DFT results

the Bethe-Salpeter equation for an X-ray absorption spectrum (on r²SCAN's bands) predicts that Rb₂OsO₂F₄ in #139 has a σ_abs at the first F K-edge XAS peak (BSE) of 1.64 Mb. the Bethe-Salpeter equation for an X-ray absorption spectrum (on r²SCAN's bands) gives SrHF3 in Pnma a σ_abs at the first F K-edge XAS peak (BSE) of 0.46 Mb. the Bethe-Salpeter equation for an X-ray absorption spectrum (on r²SCAN's bands) gives (XeF₂)(N₂O₄) in #2 a σ_abs at the first F K-edge XAS peak (BSE) of 2.68 Mb. the Bethe-Salpeter equation for an X-ray absorption spectrum (on r²SCAN's bands) predicts that Te₂O₃F₂ in #2 (remark: at one of F's 2 sites) has a σ_abs at the first F K-edge XAS peak (BSE) of 1.88 Mb. the Bethe-Salpeter equation for an X-ray absorption spectrum (on r²SCAN's bands) predicts that RbSeO₂F in #11 has a σ_abs at the first F K-edge XAS peak (BSE) of 2.02 Mb. the Bethe-Salpeter equation for an X-ray absorption spectrum (on r²SCAN's bands) predicts that MgGa₂H₂F₆ in #12 has a σ_abs at the first F K-edge XAS peak (BSE) of 0.99 Mb. the Bethe-Salpeter equation for an X-ray absorption spectrum (on r²SCAN's bands) gives BaZn(BO₃)F in #174 a σ_abs at the first F K-edge XAS peak (BSE) of 1.36 Mb. the Bethe-Salpeter equation for an X-ray absorption spectrum (on r²SCAN's bands) gives melilite-type Na₂LiBe₂F₇ (remark: at one of F's 3 sites) a σ_abs at the first F K-edge XAS peak (BSE) of 1.33 Mb. the Bethe-Salpeter equation for an X-ray absorption spectrum (on r²SCAN's bands) predicts that ordered Ba₀.₂₅Sr₂.₇₅AlO₄F in #89 (remark: at one of F's 2 sites) has a σ_abs at the first F K-edge XAS peak (BSE) of 2.38 Mb. the Bethe-Salpeter equation for an X-ray absorption spectrum (on r²SCAN's bands) predicts that monoclinic SF₆ (remark: at one of F's 6 sites) has a σ_abs at the first F K-edge XAS peak (BSE) of 2.89 Mb.